Computed values

Formula & System & Theory & Remark & Result \\
\hline
methylated amorphous SiO$_2$ with 2.8 Si-CH$_3$/nm² and 1.4 OH/nm² (model of SiOCH) & reaction Ru(dmbd)(CO)3 → Ru(dmbd)(CO)2* + CO (Ru(dmbd)(CO)3 = tricarbonyl(2,3-dimethylbutadiene)ruthenium) at a full inhibitor layer of acetic acid (bound by AcOH + OH* → C2H3O2* + H2O; 0.7 per nm²), 1.45 nm² supercell, gas pressure 10 Pa & transition-state theory on HSE06-D3(BJ)//r2SCAN+rVV10 & not checked against measurements; an unconfirmed saddle; one patch of a glass that a learned potential made; the slab may have a lower form; with estimated vibrations & log10 of the site-normalized net reaction rate in s⁻¹ at 150 °C, with competing channels neglected -14.7; log10 of the site-normalized net reaction rate in s⁻¹ at 250 °C, with competing channels neglected -12.2; log10 of the site-normalized net reaction rate in s⁻¹ at 350 °C, with competing channels neglected -10.5 \\
bare W(110) & reaction SiH3(nBu) → C4H11Si* + H* (by C-H scission; SiH3(nBu) = butylsilane), 1.13 nm² cell, gas at 10 Pa & transition-state theory on optB88-vdW//r2SCAN+rVV10 & r2SCAN+rVV10 missed its lab check on sticking probabilities; a lower path may exist; assumes that the H is carried off; with estimated vibrations & log10 of the site-normalized net reaction rate in s⁻¹ at 150 °C, with competing channels neglected 3.0; log10 of the site-normalized net reaction rate in s⁻¹ at 250 °C, with competing channels neglected 4.3; log10 of the site-normalized net reaction rate in s⁻¹ at 350 °C, with competing channels neglected 4.3; log10 of the site-normalized net reaction rate in s⁻¹ at 450 °C, with competing channels neglected 4.3 \\
bare Ru(0001) surface & reaction HfCl4 → HfCl3* + Cl* at a full inhibitor layer of diethyl sulfide (bound by Et2S → C2H5S* + C2H5*; 2.5 per nm²), 1.57 nm² supercell, gas pressure 10 Pa & transition-state theory on rev-vdW-DF2//r2SCAN+rVV10 & not checked against measurements; the inhibitors move aside, over an unknown barrier; the product can fall back, so it assumes a further step that takes 1 s; with estimated vibrations & log10 of the site-normalized net reaction rate in s⁻¹ at 150 °C, with competing channels neglected -8.4; log10 of the site-normalized net reaction rate in s⁻¹ at 250 °C, with competing channels neglected -7.4; log10 of the site-normalized net reaction rate in s⁻¹ at 350 °C, with competing channels neglected -8.2 \\
amorphous Si$_3$N$_4$ with 4.3×10¹⁴ cm⁻² NH$_2$ and 4.3×10¹⁴ cm⁻² NH & reaction N-H* + Ru(tmm)(CO)3 → N-Ru(CO)3(tmm·H)* (Ru(tmm)(CO)3 = tricarbonyl(trimethylenemethane)ruthenium) at a full inhibitor layer of benzenethiol (bound by PhSH + NH2* → C6H5S* + NH3; 3.4 per nm²), 1.16 nm² supercell, gas pressure 10 Pa & transition-state theory on ωB97M-V//r2SCAN+rVV10 & not checked against measurements; from a constrained structure, not a true saddle; its edge-sharing tetrahedra may be unusually reactive; one patch of a glass that a learned potential made; the final products' energy is unknown; the slab has a lower form; with estimated vibrations & log10 of the site-normalized net reaction rate in s⁻¹ at 150 °C, with competing channels neglected -45.1; log10 of the site-normalized net reaction rate in s⁻¹ at 250 °C, with competing channels neglected -36.6; log10 of the site-normalized net reaction rate in s⁻¹ at 350 °C, with competing channels neglected -30.8 \\
amorphous HfO$_2$ film surface with an areal OH density of 6.7/nm² & reaction O-H* + HfCl4 → O-HfCl3* + HCl at a full inhibitor layer of butylphosphonic acid (bound by BuPO3H2 + OH* → PC4H10O3* + H2O; 3.3 per nm²), 1.19 nm² supercell, gas pressure 10 Pa & transition-state theory on optB88-vdW//r2SCAN+rVV10 & not checked against measurements; one patch of a glass that a learned potential made; the top may be a constrained point on the way into the layer; with estimated vibrations & log10 of the site-normalized net reaction rate in s⁻¹ at 150 °C, with competing channels neglected 2.5; log10 of the site-normalized net reaction rate in s⁻¹ at 250 °C, with competing channels neglected 2.5; log10 of the site-normalized net reaction rate in s⁻¹ at 350 °C, with competing channels neglected 1.9 \\
amorphous Al$_2$O$_3$ film surface with an areal OH density of 7.2/nm² & reaction O-[C3H9Si]* + GaMe3 → O-GaMe2* + [C3H9Si]Me (GaMe3 = trimethylgallium) at a full inhibitor layer of (dimethylamino)trimethylsilane (bound by SiMe3(NMe2) + H* → SiC3H9* + C2H7N; 2.7 per nm²), 1.11 nm² supercell, gas pressure 10 Pa & transition-state theory on HSE06-D3(BJ)//r2SCAN+rVV10 & not checked against measurements; one patch of a glass that a learned potential made; the slab has a lower form; with estimated vibrations & log10 of the site-normalized net reaction rate in s⁻¹ at 150 °C, with competing channels neglected -17.5; log10 of the site-normalized net reaction rate in s⁻¹ at 250 °C, with competing channels neglected -14.6; log10 of the site-normalized net reaction rate in s⁻¹ at 350 °C, with competing channels neglected -12.5 \\
bare Cu(111) & reaction Hf(NMe2)4 → C8H23HfN4* + H* (by C-H scission; Hf(NMe2)4 = tetrakis(dimethylamido)hafnium) at a full inhibitor layer of butylamine (bound by BuNH2 → C4H10N* + ½ H2; 6.1 per nm²), 1.48 nm² cell, gas at 10 Pa & transition-state theory on optB88-vdW//r2SCAN+rVV10 & not checked against measurements; a surface atom is drawn up, over an unknown barrier; from a constrained structure, not a true saddle; the final products' energy is unknown; with estimated vibrations & log10 of the site-normalized net reaction rate in s⁻¹ at 150 °C, with competing channels neglected -49.0; log10 of the site-normalized net reaction rate in s⁻¹ at 250 °C, with competing channels neglected -40.7; log10 of the site-normalized net reaction rate in s⁻¹ at 350 °C, with competing channels neglected -35.0 \\
pristine (100) surface of TiN & reaction Mo(PhEt)2 → Mo(PhEt)* + PhEt* (Mo(PhEt)2 = bis(ethylbenzene)molybdenum) at a full inhibitor layer of butanethiol (bound by BuSH → C4H9S* + ½ H2; 5.6 per nm²), less one molecule per cell,, 1.78 nm² supercell, gas pressure 10 Pa & transition-state theory on optB88-vdW//r2SCAN+rVV10 & not checked against measurements; a structure isn't fully relaxed; from a constrained structure, not a true saddle; its electronic state is in doubt; the final products' energy is unknown; the inhibitors move aside, over an unknown barrier; the reference layer relaxed to a lower form; with estimated vibrations & log10 of the site-normalized net reaction rate in s⁻¹ at 150 °C, with competing channels neglected -89.2; log10 of the site-normalized net reaction rate in s⁻¹ at 250 °C, with competing channels neglected -72.5; log10 of the site-normalized net reaction rate in s⁻¹ at 350 °C, with competing channels neglected -61.1 \\